Al3P2As (P-3m1) by GFN1-xTB (tight binding) -> Voigt–Reuss–Hill shear modulus 39.65 GPa, Hill-averaged Young's modulus 103.4 GPa, C11 137.8 GPa, C12 58.24 GPa, C13 67.49 GPa, C33 125.9 GPa
In2GaSb2P (Imm2) by DFT-PBEsol (remark: doubtful) -> Voigt–Reuss–Hill shear modulus 25.25 GPa, Hill-averaged Young's modulus 65.12 GPa, Poisson's ratio from the Hill-averaged bulk and shear moduli 0.289, Vickers hardness (empirical model) 3.813 GPa, speed of sound (longitudinal, polycrystalline) 3.968 km s⁻¹, transverse sound velocity vt of the polycrystalline aggregate 2.160 km s⁻¹
titanium dioxide(B) (C2/m) by DFT (LDA) -> Voigt–Reuss–Hill shear modulus 66.95 GPa, Hill-averaged Young's modulus 181.4 GPa [experiment: TiO2 (phase not stated): shear modulus 113 GPa (polycrystal, 298 K); TiO2 (rutile, P42/mnm): Young's modulus 293 GPa]
rock-salt cadmium selenide by SCAN -> Voigt–Reuss–Hill shear modulus 35.44 GPa, Hill-averaged Young's modulus 91.96 GPa, ΔE relative to the WZ phase 111.2 meV/atom [experiment: CdSe (P63mc): shear modulus 15.3 GPa, Young's modulus 42 GPa]
Sc2In3AlN6 (Cm) by MACE-MPA-0 (machine-learned potential) -> Voigt–Reuss–Hill shear modulus 89.22 GPa, Hill-averaged Young's modulus 226.3 GPa
FePtNi2 (C2/m) by MACE-MPA-0 (machine-learned potential) -> Voigt–Reuss–Hill shear modulus 79.33 GPa, Hill-averaged Young's modulus 210.1 GPa, Poisson's ratio from the Hill-averaged bulk and shear moduli 0.324, speed of sound (longitudinal, polycrystalline) 5.008 km s⁻¹, transverse sound velocity vt of the polycrystalline aggregate 2.554 km s⁻¹, Debye temperature from elastic constants 366.4 K
GaAlNP (Pm) by PET-OMat-S (machine-learned potential) -> Voigt–Reuss–Hill shear modulus 56.56 GPa, Hill-averaged Young's modulus 143.1 GPa, Poisson's ratio from the Hill-averaged bulk and shear moduli 0.265, Vickers hardness (empirical model) 8.541 GPa, speed of sound (longitudinal, polycrystalline) 6.874 km s⁻¹, transverse sound velocity vt of the polycrystalline aggregate 3.885 km s⁻¹
ordered MgS0.5Se0.5 (R3m) by PBE+D3 -> Voigt–Reuss–Hill shear modulus 17.19 GPa, Hill-averaged Young's modulus 46.56 GPa, C11 82.48 GPa, C12 41.86 GPa, C13 35.99 GPa
W2GeSi3 (Cmmm) by SevenNet-0 (machine-learned potential) -> Voigt–Reuss–Hill shear modulus 58.12 GPa, Hill-averaged Young's modulus 158.1 GPa
Fe3Ni2 (Fmmm) by PET-OMat-S (machine-learned potential) -> Voigt–Reuss–Hill shear modulus 60.34 GPa, Hill-averaged Young's modulus 161.3 GPa, Poisson's ratio from the Hill-averaged bulk and shear moduli 0.336, speed of sound (longitudinal, polycrystalline) 5.410 km s⁻¹, transverse sound velocity vt of the polycrystalline aggregate 2.686 km s⁻¹, Debye temperature from elastic constants 399.8 K [experiment: Fe0.60Ni0.40 (alloy, Fm-3m): shear modulus 72 GPa (paramagnetic-state modulus)]
TiTa3O8 (P4/mmm) by MACE-MPA-0 (machine-learned potential) -> Voigt–Reuss–Hill shear modulus 57.53 GPa, Hill-averaged Young's modulus 161.0 GPa, C11 359.2 GPa, C12 296.6 GPa, C13 145.8 GPa, C33 495.5 GPa
SrCuOS (Cmcm) by MACE-MPA-0 (machine-learned potential) -> Voigt–Reuss–Hill shear modulus 28.03 GPa, Hill-averaged Young's modulus 71.67 GPa
zinc metasilicate (Pnma) by SevenNet-0 (machine-learned potential) -> Voigt–Reuss–Hill shear modulus 119.9 GPa, Hill-averaged Young's modulus 305.4 GPa, Poisson's ratio from the Hill-averaged bulk and shear moduli 0.274, speed of sound (longitudinal, polycrystalline) 8.373 km s⁻¹, transverse sound velocity vt of the polycrystalline aggregate 4.673 km s⁻¹, Debye temperature from elastic constants 757.2 K
TiTaFe2 (Fm-3m) by SevenNet-l3i5 (machine-learned potential) -> Voigt–Reuss–Hill shear modulus 45.61 GPa, Hill-averaged Young's modulus 127.3 GPa, C11 260.4 GPa, C12 175.1 GPa, C44 47.71 GPa, Poisson's ratio from the Hill-averaged bulk and shear moduli 0.396
RbPb2I5 (I4/mcm) by PET-MAD-S 1.6 (machine-learned potential) -> Voigt–Reuss–Hill shear modulus 7.76 GPa, Hill-averaged Young's modulus 19.50 GPa, C11 24.63 GPa, C12 16.88 GPa, C13 6.32 GPa, C33 17.52 GPa
LiAsBr4 (C2/m) by PBEsol+D3 -> Voigt–Reuss–Hill shear modulus 14.01 GPa, Hill-averaged Young's modulus 35.36 GPa, Poisson's ratio from the Hill-averaged bulk and shear moduli 0.262
AlTaC2 (P63mc) by PET-OMat-S (machine-learned potential) -> Voigt–Reuss–Hill shear modulus 66.62 GPa, Hill-averaged Young's modulus 175.7 GPa, C11 286.6 GPa, C12 141.3 GPa, C13 121.0 GPa, C33 173.1 GPa
Bi2Sb2Se3Te3 (Pm) by PET-MAD-S 1.6+D3(BJ) (machine-learned potential) -> Voigt–Reuss–Hill shear modulus 16.76 GPa, Hill-averaged Young's modulus 42.40 GPa, Poisson's ratio from the Hill-averaged bulk and shear moduli 0.265, speed of sound (longitudinal, polycrystalline) 2.762 km s⁻¹, transverse sound velocity vt of the polycrystalline aggregate 1.561 km s⁻¹, Debye temperature from elastic constants 164.7 K
Al4HfTiC5 (R3m) by MACE-MPA-0 (machine-learned potential) -> Voigt–Reuss–Hill shear modulus 110.8 GPa, Hill-averaged Young's modulus 281.6 GPa, C11 397.2 GPa, C12 172.5 GPa, C13 105.7 GPa, C33 307.9 GPa
ZrTiCrC (P-6m2) by PET-OMat-S (machine-learned potential) -> Voigt–Reuss–Hill shear modulus 56.85 GPa, Hill-averaged Young's modulus 147.1 GPa, C11 225.3 GPa, C12 92.34 GPa, C13 59.14 GPa, C33 204.4 GPa
Ba2Cu2CS (P-6m2) by PET-MAD-S 1.6 (machine-learned potential) -> Voigt–Reuss–Hill shear modulus 13.13 GPa, Hill-averaged Young's modulus 36.62 GPa, C11 78.43 GPa, C12 74.53 GPa, C13 25.34 GPa, C33 117.0 GPa
AuAlPt2F12 (P-1) by PET-MAD-S 1.6 (machine-learned potential) -> Voigt–Reuss–Hill shear modulus 15.07 GPa, Hill-averaged Young's modulus 39.36 GPa, Poisson's ratio from the Hill-averaged bulk and shear moduli 0.306, speed of sound (longitudinal, polycrystalline) 2.819 km s⁻¹, transverse sound velocity vt of the polycrystalline aggregate 1.491 km s⁻¹, Debye temperature from elastic constants 211.7 K
Cd2Sn2GeO8 (C2/m) by MACE-MPA-0 (machine-learned potential) -> Voigt–Reuss–Hill shear modulus 36.04 GPa, Hill-averaged Young's modulus 97.44 GPa, Poisson's ratio from the Hill-averaged bulk and shear moduli 0.352, speed of sound (longitudinal, polycrystalline) 5.154 km s⁻¹, transverse sound velocity vt of the polycrystalline aggregate 2.463 km s⁻¹, Debye temperature from elastic constants 340.1 K
InGa2Sb3 (P3m1) by DFT-PBEsol (remark: doubtful) -> Voigt–Reuss–Hill shear modulus 23.00 GPa, Hill-averaged Young's modulus 59.48 GPa, C11 78.36 GPa, C12 36.30 GPa, C13 27.03 GPa, C33 93.84 GPa